Calculated properties

| formula | system | theory | remark | result |
|---|---|---|---|---|
| vacant O site near the boundary between non-crystalline HfO2 and non-crystalline InGa3Zn2O8 | 5.5 Å into the amorphous HfO2 from interface 2, total charge 0, reaction: the O vacancy + H2 → 2 H on its cations | r2SCAN | one path at one site in one model; the start was held apart, and is no minimum; the H2 is bound to the site; may include a change elsewhere in the stack; not checked against measurements | E_IS − E(site⁰) − E(H2, gas) 0.71 eV |
| amorphous Ga-Zn-O with Ga:Zn = 2:1 | O atom (bonded to 3 Ga; 3.82 Å from the defect) at an O vacancy (charge +2; the missing O was bonded to 3 Ga; nearest metals Ga at 2.0 Å, Ga at 2.2 Å, Ga at 2.4 Å, Zn at 3.1 Å and Ga at 3.1 Å) | r2SCAN | such values missed their lab check; a learned potential made the glass | C_Q(¹⁷O) 6.26 MHz; quadrupole asymmetry parameter η 0.20 |